Simulation summary

Sc<sub>3</sub>CoAl<sub>3</sub>Ge<sub>2</sub> (P-62m), +1% biaxial strain in the (10-10) plane
functional: r²SCAN
average volume per atom: 17.0 Å³/atom

ScW<sub>2</sub>B<sub>4</sub> (Immm)
functional: PBEsol
computed band-gap energy: 0.00 eV